- monoclinic HfO$_{2}$, La$_\text{Hf}$ defect, net spin 3 μB at charge +2 and 2 μB at charge +1: HISS (remark: the same atoms are lower as another defect) mass-weighted displacement ΔQ between the charge states (+2/+1) 3.66 amu^½ Å, largest displacement of an atom between the charge states (+2/+1) 0.16 Å
- adsorbed NHNH on ε-TaN(10$\bar{1}$1) (N termination): detailed balance with unit sticking on rev-vdW-DF2 (remark: this method missed its lab check on binding energies) log10 of the desorption rate constant in s⁻¹ (200 °C) -29.9, log10 of the desorption rate constant in s⁻¹ (300 °C) -21.7, log10 of the desorption rate constant in s⁻¹ (400 °C) -15.9
- m-phase ZrO$_{2}$ (P21/c) containing indium at 6.25% and tantalum at 6.25% of all cations, stress-free, one quasi-random Zr28In2Ta2O64 cell: DFT (LDA) (remark: not checked against measurements) mean optical permittivity 5.32
- the gas-phase dissociative electron attachment e⁻ + BH2(OEt) → BH2⁻ + OEt: PBE0-D3(BJ)//ωB97X-D3(BJ) (remark: not checked against measurements; a ground state's spin is unsure; a structure keeps a stray imaginary mode) thermochemical threshold energy at 0 K 5.37 eV
- dissociative (e,2e) reaction of gas-phase HCNH leading to neutral HNC and the H⁺ ion, parent molecule: iminomethyl radical: B2GP-PLYP-D3(BJ)//ωB97X-D3(BJ) (remark: not checked against measurements) thermochemical threshold energy at 0 K 14.94 eV
- bare Mo(110), ordered monolayer of the phosphonic acid C18H39O3P (R-PO(OH)2 → RPO3H* + ½ H2, R = octadecyl): optB88-vdW on rev-vdW-DF2 geometries (remark: not checked against measurements; a small difference, which magnifies errors) reaction energy per added molecule (on going from 3.58 to 4.09 per nm², negative if favourable) -5.6 eV, reaction energy per added molecule (on going from 4.09 to 4.77 per nm², negative if favourable) -5.9 eV
- a-Ga-Zn-O with an Ga:Zn atomic ratio of 1:1: DFT-HSE06 (remark: a learned potential made the glass) share of the lowest empty state on Ga 23 %, share of the lowest empty state on Zn 28 %, share of the lowest empty state on O 50 %
- pristine Ru(0001), C atom (in C2H5; bonded to 2 H and C, and to 3 Ru of the surface; one of 2 alike) of the adsorbed product of the step ZnEt* → Zn* + Et* (earlier: ZnEt2 dissociates at its bond to Et), coverage 0.99 per nm²: RPBE ΔSCF on r2SCAN+rVV10 geometries (remark: not checked against measurements; the product may have lower forms) core-level C 1s binding-energy shift (relative to C bonded to 3 H and C in gaseous ZnEt2, after adding the adsorbate-free surface's work function) -0.98 eV
- Zr-substituted perovskite SrTiO$_{3}$ (1 Zr on Ti sites per 4 formula units), (001) film at -1% biaxial strain, space group P1, pseudocubic axes a ≤ b: DFT-PBEsol (remark: the same calculation in r2SCAN+rVV10 missed its lab check; for one orientation of the dopants; the cell is polar, so this may be a frozen ferroelectric's response; its symmetry isn't settled; r2SCAN+rVV10 missed a lab check of how strain shifts anatase's soft mode; omits the quantum motion that keeps real SrTiO3 non-polar) soft-mode frequency along a 80 cm-1, soft-mode frequency along b 80 cm-1, soft-mode frequency along c 36 cm-1, soft-mode share of the ionic permittivity along a 0.23, soft-mode share of the ionic permittivity along b 0.60, soft-mode share of the ionic permittivity along c 0.15
- reaction Al(C2H5)2(Cp)* → Al(C2H5)(Cp)* + C2H5* on Al/Rh-terminated RhAl(110): harmonic transition-state theory on RPBE//rev-vdW-DF2 log10 of the forward rate constant in s⁻¹ (200 °C) 10.8, log10 of the forward rate constant in s⁻¹ (300 °C) 11.2, log10 of the forward rate constant in s⁻¹ (400 °C) 11.4, log10 of the backward rate constant in s⁻¹ (300 °C, per site at unit coverages) 6.7, log10 of the reaction probability per collision from the gas (300 °C) -5.8
- amorphous SiO2 with 4.1 OH per nm², reaction O-H* + Ti(NMe2)4 → O-Ti(NMe2)3* + HNMe2 (Ti(NMe2)4 = tetrakis(dimethylamido)titanium) at a full inhibitor layer of bis(dimethylamino)dimethylsilane (bound by SiMe2(NMe2)2 + H* → SiC4H12N* + C2H7N; 2.1 per nm²), less one molecule per cell,, 1.45 nm² cell: HSE06-D3(BJ)//r2SCAN+rVV10 (remark: not checked against measurements; one patch of a glass that a learned potential made; the reference layer relaxed to a lower form; the slab has a lower form) transition-state energy (relative to the separated reactants) -0.71 eV, activation barrier (from the adsorbed state) 0.11 eV, shift of the transition-state energy by the inhibitor (inhibited less uninhibited surface, each at its best site) 0.63 eV, reaction energy (from the separated reactants to the adsorbed products) -1.50 eV, reaction energy (from the separated reactants to the separated products) -1.36 eV
- gas-phase dissociative electron attachment e⁻ + GaMe2(iPr) → GaMe2⁻ + iPr: B2GP-PLYP-D3(BJ)//ωB97X-D3(BJ) (remark: not checked against measurements) thermochemical threshold energy at 0 K 1.87 eV
- polar orthorhombic (Pca21) Hf0.5Zr0.5O2 with Al on 6.25% of the cation sites and compensating vacancies on 1.56% of the O sites, (001) film at +2% biaxial strain, one quasi-random Hf15Zr15Al2O63 cell, single domain, axis 1 the long one and 3 along the polarization as counted from fluorite: DFT (LDA) (remark: not checked against measurements) elastic constant C11 273 GPa, elastic constant C22 366 GPa, elastic constant C33 364 GPa, elastic constant C23 124 GPa, elastic constant C13 95 GPa, elastic constant C12 91 GPa
- gas-phase reaction SnH3(NEtMe) → SnH2(NEtMe) + H: ωB97M-V//PBE0-D3(BJ) bond dissociation enthalpy at 298 K 298.1 kJ/mol, Gibbs energy of reaction at 298 K and 1 bar 264 kJ/mol, Gibbs energy of reaction at 500 K and 1 bar 240 kJ/mol, Gibbs energy of reaction at 700 K and 1 bar 215 kJ/mol
- cubic RuSi (Pm$\bar{3}$m, No. 221), free-standing 0.57 nm diameter [100] nanowire, 6 atoms per repeat, as Ru3Si3, 300 K, current along the wire: DFT-r2SCAN (remark: not checked against measurements) ballistic conductance 2.49 G₀, ballistic conductance per cross-sectional area 0.758 ×10¹⁵ S/m², ratio to the bulk's ballistic conductance per area 1.75, ratio to the bulk's conductivity (at the same constant relaxation time) 0.847
- an extra La atom in amorphous Ta4N5, relaxed from the largest voids, mean over sites: DFT-r2SCAN (remark: not checked against measurements; a learned potential made the glass; the glass settled further at some sites) solution energy (against bulk La) -1.00 eV